Simulation summary

## FePaF6 in Immm
r2SCAN+U shifted to the HSE06 gap results
onset of direct absorption at 1 per μm: 5.08 eV
calculated onset above band gap: 1.49 eV
onset of direct absorption at 10 per μm: 5.84 eV
direct absorption at 589 nm: 0.00 per μm
efficiency of an ideal solar cell 0.5 μm thick by direct absorption: 0.0 %

## Y2MgNiO6 in R-3
r2SCAN+U shifted to the HSE06 gap results
onset of direct absorption at 1 per μm: 3.46 eV
calculated onset above band gap: 0.55 eV
onset of direct absorption at 10 per μm: 3.49 eV
direct absorption at 589 nm: 0.00 per μm
efficiency of an ideal solar cell 0.5 μm thick by direct absorption: 1.2 %

## NaLi2TiF8 in P2/m
r2SCAN shifted to the HSE06 gap results
onset of direct absorption at 1 per μm: 4.21 eV
calculated onset above band gap: 0.09 eV
onset of direct absorption at 10 per μm: 5.59 eV
direct absorption at 589 nm: 0.00 per μm
efficiency of an ideal solar cell 0.5 μm thick by direct absorption: 0.0 %

## Na3TmY2S6 in C2/m
r2SCAN shifted to the HSE06 gap results
remark: 4f levels left out
onset of direct absorption at 1 per μm: 4.13 eV
calculated onset above band gap: 0.86 eV
onset of direct absorption at 10 per μm: 4.18 eV
direct absorption at 589 nm: 0.00 per μm
efficiency of an ideal solar cell 0.5 μm thick by direct absorption: 0.0 %

## SrHfF6 in Cmme
r2SCAN shifted to the HSE06 gap results
onset of direct absorption at 1 per μm: 9.79 eV
calculated onset above band gap: 0.15 eV
onset of direct absorption at 10 per μm: 9.97 eV
direct absorption at 589 nm: 0.00 per μm
efficiency of an ideal solar cell 0.5 μm thick by direct absorption: 0.0 %

## BaTi5O11 in P2_1/c
r2SCAN shifted to the HSE06 gap results
onset of direct absorption at 1 per μm: 4.51 eV
calculated onset above band gap: 0.22 eV
onset of direct absorption at 10 per μm: 4.66 eV
direct absorption at 589 nm: 0.00 per μm
efficiency of an ideal solar cell 0.5 μm thick by direct absorption: 0.0 %

## K4RaU3O12 in R-3m
r2SCAN shifted to the HSE06 gap+SOC results
onset of direct absorption at 1 per μm: 3.71 eV
calculated onset above band gap: 0.27 eV
onset of direct absorption at 10 per μm: 4.46 eV
direct absorption at 589 nm: 0.00 per μm
efficiency of an ideal solar cell 0.5 μm thick by direct absorption: 0.6 %

## AcMo3(BO3)4 in R32
r2SCAN+U shifted to the HSE06 gap results
onset of direct absorption at 1 per μm: 4.10 eV
calculated onset above band gap: 0.08 eV
onset of direct absorption at 10 per μm: 4.50 eV
direct absorption at 589 nm: 0.00 per μm
efficiency of an ideal solar cell 0.5 μm thick by direct absorption: 0.0 %

## C9H10N2O in P-1
r2SCAN+rVV10 shifted to the HSE06 gap results
onset of direct absorption at 1 per μm: 3.87 eV
calculated onset above band gap: 0.06 eV
onset of direct absorption at 10 per μm: 3.88 eV
direct absorption at 589 nm: 0.00 per μm
efficiency of an ideal solar cell 0.5 μm thick by direct absorption: 0.1 %

## KNd(SO4)2·H2O in P2_1/c
r2SCAN shifted to the HSE06 gap results
remark: 4f levels left out
onset of direct absorption at 1 per μm: 7.84 eV
calculated onset above band gap: 0.31 eV
onset of direct absorption at 10 per μm: 8.02 eV
direct absorption at 589 nm: 0.00 per μm
efficiency of an ideal solar cell 0.5 μm thick by direct absorption: 0.0 %

## MgMnSe2 in Pna2_1
r2SCAN+rVV10 shifted to the HSE06 gap results
onset of direct absorption at 1 per μm: 3.59 eV
calculated onset above band gap: 0.06 eV
onset of direct absorption at 10 per μm: 3.90 eV
direct absorption at 589 nm: 0.00 per μm
efficiency of an ideal solar cell 0.5 μm thick by direct absorption: 0.9 %

## C11H21AlO6 in P-1
r2SCAN+rVV10 shifted to the HSE06 gap results
onset of direct absorption at 1 per μm: 5.13 eV
calculated onset above band gap: 0.02 eV
onset of direct absorption at 10 per μm: 7.31 eV
direct absorption at 589 nm: 0.00 per μm
efficiency of an ideal solar cell 0.5 μm thick by direct absorption: 0.0 %

## Mg2TiO4 in P4_122
r2SCAN shifted to the HSE06 gap results
onset of direct absorption at 1 per μm: 5.36 eV
calculated onset above band gap: 0.12 eV
onset of direct absorption at 10 per μm: 5.48 eV
direct absorption at 589 nm: 0.00 per μm
efficiency of an ideal solar cell 0.5 μm thick by direct absorption: 0.0 %

## FrNiAsO4 in R-3
r2SCAN+U shifted to the HSE06 gap results
onset of direct absorption at 1 per μm: 5.22 eV
calculated onset above band gap: 0.78 eV
onset of direct absorption at 10 per μm: 5.47 eV
direct absorption at 589 nm: 0.00 per μm
efficiency of an ideal solar cell 0.5 μm thick by direct absorption: 0.0 %

## Sr3(PO4)2 in Cmce
r2SCAN shifted to the HSE06 gap results
onset of direct absorption at 1 per μm: 7.23 eV
calculated onset above band gap: 0.78 eV
onset of direct absorption at 10 per μm: 8.42 eV
direct absorption at 589 nm: 0.00 per μm
efficiency of an ideal solar cell 0.5 μm thick by direct absorption: 0.0 %

## CsBr2F11 in I4/mcm
r2SCAN shifted to the HSE06 gap results
onset of direct absorption at 1 per μm: 4.44 eV
calculated onset above band gap: 0.01 eV
onset of direct absorption at 10 per μm: 4.47 eV
direct absorption at 589 nm: 0.00 per μm
efficiency of an ideal solar cell 0.5 μm thick by direct absorption: 0.0 %

## K2MnBr4 in P2_1/m
r2SCAN+U+rVV10 shifted to the HSE06 gap results
onset of direct absorption at 1 per μm: 5.07 eV
calculated onset above band gap: 0.19 eV
onset of direct absorption at 10 per μm: 5.86 eV
direct absorption at 589 nm: 0.00 per μm
efficiency of an ideal solar cell 0.5 μm thick by direct absorption: 0.0 %

## Ba4US6 in R-3c
r2SCAN+rVV10 shifted to the HSE06 gap results
onset of direct absorption at 1 per μm: 2.81 eV
calculated onset above band gap: 0.13 eV
onset of direct absorption at 10 per μm: 4.38 eV
direct absorption at 589 nm: 0.00 per μm
efficiency of an ideal solar cell 0.5 μm thick by direct absorption: 5.3 %

## CaAlNpO6 in P-31c
r2SCAN shifted to the HSE06 gap results
onset of direct absorption at 1 per μm: 3.01 eV
calculated onset above band gap: 0.15 eV
onset of direct absorption at 10 per μm: 3.91 eV
direct absorption at 589 nm: 0.00 per μm
efficiency of an ideal solar cell 0.5 μm thick by direct absorption: 4.0 %

## CuSe2O5 in P21/c
r2SCAN shifted to the HSE06 gap results
onset of direct absorption at 1 per μm: 3.95 eV
calculated onset above band gap: 0.02 eV
onset of direct absorption at 10 per μm: 4.05 eV
direct absorption at 589 nm: 0.00 per μm
efficiency of an ideal solar cell 0.5 μm thick by direct absorption: 0.0 %

## Li8GeO6 in P6_3cm
r2SCAN shifted to the HSE06 gap results
onset of direct absorption at 1 per μm: 5.56 eV
calculated onset above band gap: 0.06 eV
onset of direct absorption at 10 per μm: 6.88 eV
direct absorption at 589 nm: 0.00 per μm
efficiency of an ideal solar cell 0.5 μm thick by direct absorption: 0.0 %

## Li5WBr8 in Cmmm
r2SCAN+U shifted to the HSE06 gap results
onset of direct absorption at 1 per μm: 3.37 eV
calculated onset above band gap: 0.02 eV
onset of direct absorption at 10 per μm: 4.22 eV
direct absorption at 589 nm: 0.00 per μm
efficiency of an ideal solar cell 0.5 μm thick by direct absorption: 1.1 %

## Pb2P2S6 in P2_1/c
r2SCAN shifted to the HSE06 gap results
onset of direct absorption at 1 per μm: 3.18 eV
calculated onset above band gap: 0.19 eV
onset of direct absorption at 10 per μm: 3.51 eV
direct absorption at 589 nm: 0.00 per μm
efficiency of an ideal solar cell 0.5 μm thick by direct absorption: 2.7 %

## RbMgNpBr6 in P-31c
r2SCAN+rVV10 shifted to the HSE06 gap results
onset of direct absorption at 1 per μm: 4.79 eV
calculated onset above band gap: 0.95 eV
onset of direct absorption at 10 per μm: 4.99 eV
direct absorption at 589 nm: 0.00 per μm
efficiency of an ideal solar cell 0.5 μm thick by direct absorption: 0.0 %

## TmPaGe2O8 in I-4m2
r2SCAN shifted to the HSE06 gap results
remark: 4f levels left out
onset of direct absorption at 1 per μm: 5.05 eV
calculated onset above band gap: 0.01 eV
onset of direct absorption at 10 per μm: 5.13 eV
direct absorption at 589 nm: 0.00 per μm
efficiency of an ideal solar cell 0.5 μm thick by direct absorption: 0.0 %

## K4HCl3 in Cmmm
r2SCAN+rVV10 shifted to the HSE06 gap results
onset of direct absorption at 1 per μm: 5.31 eV
calculated onset above band gap: 0.19 eV
onset of direct absorption at 10 per μm: 5.46 eV
direct absorption at 589 nm: 0.00 per μm
efficiency of an ideal solar cell 0.5 μm thick by direct absorption: 0.0 %

## Ca(BF4)2 in C2/m
r2SCAN+rVV10 shifted to the HSE06 gap results
onset of direct absorption at 1 per μm: 11.05 eV
calculated onset above band gap: 0.12 eV
onset of direct absorption at 10 per μm: 11.33 eV
direct absorption at 589 nm: 0.00 per μm
efficiency of an ideal solar cell 0.5 μm thick by direct absorption: 0.0 %

## C13H18N2O4S in P-1
r2SCAN+rVV10 shifted to the HSE06 gap results
onset of direct absorption at 1 per μm: 4.85 eV
calculated onset above band gap: 0.01 eV
onset of direct absorption at 10 per μm: 4.90 eV
direct absorption at 589 nm: 0.00 per μm
efficiency of an ideal solar cell 0.5 μm thick by direct absorption: 0.0 %

## C14H12O4 in P-1
r2SCAN+rVV10 shifted to the HSE06 gap results
onset of direct absorption at 1 per μm: 3.44 eV
calculated onset above band gap: 0.00 eV
onset of direct absorption at 10 per μm: 3.48 eV
direct absorption at 589 nm: 0.00 per μm
efficiency of an ideal solar cell 0.5 μm thick by direct absorption: 1.5 %

## La4Hf3O12 in P-1
r2SCAN shifted to the HSE06 gap results
onset of direct absorption at 1 per μm: 5.65 eV
calculated onset above band gap: 0.38 eV
onset of direct absorption at 10 per μm: 6.24 eV
direct absorption at 589 nm: 0.00 per μm
efficiency of an ideal solar cell 0.5 μm thick by direct absorption: 0.0 %

## Mn6O7F5 in Cm
r2SCAN+U shifted to the HSE06 gap results
onset of direct absorption at 1 per μm: 3.00 eV
calculated onset above band gap: 0.02 eV
onset of direct absorption at 10 per μm: 3.49 eV
direct absorption at 589 nm: 0.00 per μm
efficiency of an ideal solar cell 0.5 μm thick by direct absorption: 4.4 %

## RbPbLaCl6 in P-31c
r2SCAN+rVV10 shifted to the HSE06 gap results
onset of direct absorption at 1 per μm: 5.79 eV
calculated onset above band gap: 0.07 eV
onset of direct absorption at 10 per μm: 5.88 eV
direct absorption at 589 nm: 0.00 per μm
efficiency of an ideal solar cell 0.5 μm thick by direct absorption: 0.0 %